Simulation summary

* FePt5 (space group P4/mmm), (110) surface plane, d_slab = 7.7 Å: HSE06 (remark: doubtful: it includes the strain energy of another functional's geometry) γ_surf 2.01 J m-2
* RuRh2Pt6 (space group C2/m), (010) surface plane, d_slab = 5.8 Å: r2SCAN+SOC (remark: doubtful: it includes the strain energy of another functional's geometry) γ_surf 2.31 J m-2
* Sc3Cu2 (space group P4/mmm), (101) surface plane, d_slab = 12.6 Å: r2SCAN+D3(BJ)-ATM (remark: doubtful: it includes the strain energy of another functional's geometry) γ_surf 1.77 J m-2
* LaYAg2 (space group Fm-3m), (110) surface plane, d_slab = 13.0 Å: r2SCAN γ_surf 0.92 J m-2